First-principles data

Au₃GeBi₂ (space group Imm2, #44) by DFT (r2SCAN) -> Re εr at 633 nm wavelength -18, Im(ε) at 633 nm 27
ZrTaTe4 (space group C2/m) by r²SCAN+rVV10 -> Re εr at 633 nm wavelength 2.8, Im(ε) at 633 nm 6.5